PET-OMat-S (machine-learned potential) gives Pt₂BaP (I4₁/amd) a lowest Γ-point phonon frequency excluding acoustic modes (imaginary reported as negative) of 17.93 cm-1. HSEsol predicts that InSeBr (P3m1) has a computed E_g^dir of 2.518 eV. GGA-PBEsol predicts that Ba2SrLu4O9 (R32) (at 20 GPa) has a computed E_g^dir of 3.070 eV. AM05 gives TaW2Ga (Ama2) a DOS near E_F (about ±0.2 eV) of 0.432 states/eV per atom. DD-RSH-CAM predicts that CO2 (Pnma) (at 0.5 GPa) has a computed E_gap of 12.27 eV. r2SCAN+D3(BJ) gives YOBr (R-3m) a reciprocal of the direction-averaged inverse hole effective mass of 2.569 mₑ, a G_Hill of 20.90 GPa, a modulus of elasticity (Hill average) of 53.58 GPa, an elastic tensor component C11 of 126.1 GPa and an elastic tensor component C12 of 43.42 GPa. GGA-PBEsol predicts that Al₄Ga₂Sb₃As₃ (P3m1) has a computed E_g^dir of 0.248 eV. HSE gives Ir2NiCuAl2 (P4mm) a DOS near E_F (about ±0.4 eV) of 0.271 states/eV per atom.